First-principles data

formula  space group  method  result
TlMnCrTe$_2$  I$\bar{4}$m2, tetragonal  DFT-r2SCAN  theoretical density 6.64 g/cm³; cohesion energy 3.08 eV/atom
YPt$_2$Si  Pnma, orthorhombic  DFT-r2SCAN  magnetic moment 0.0 μ_B/atom
C8H10S2  P1  r2SCAN+D4  ΔH$_f$ 0.0 eV/atom
Eu$_3$Cu$_2$P$_3$  R$\bar{3}$m, rhombohedral  DFT-r2SCAN  V/N 21 Å^3/atom
thallium hafnium bromide (Tl$_2$HfBr$_6$)  P4/mnc, tetragonal  DFT-HSE06  theoretical min. direct gap 4.15 eV; theoretical band gap including spin-orbit coupling 3.90 eV
Mn$_4$AsCl$_5$  C2/m, monoclinic  r2SCAN+U+rVV10  maximum on-site magnetic moment 4.39 Bohr magnetons; saturation magnetisation μ_0M_s 0.00 T; energetic preference for ferromagnetism over the lowest-lying alternative ordering -43 meV per magnetic atom
FeSbO$_3$  Pcca, orthorhombic  DFT-r2SCAN  maximum on-site magnetic moment 3.54 Bohr magnetons; saturation magnetisation μ_0M_s 0.00 T; energetic preference for ferromagnetism over the lowest-lying alternative ordering -324 meV per magnetic atom
sodium sulphate-III  -  DFT-HSE06  magnetic moment 0.0 μ_B/atom
Re$_2$CoRu  Pmm2, orthorhombic  DFT-r2SCAN  K$_0$ 328 GPa
RbAlSb2  P42/mnm  r2SCAN+rVV10  theoretical min. direct gap 1.17 eV
Zr$_3$O  Cmc2$_1$, orthorhombic  DFT-r2SCAN  ΔH$_f$ -1.5 eV/atom
Cd3PCl3  P-3m1  HSEsol  ΔH$_f$ -0.8 eV/atom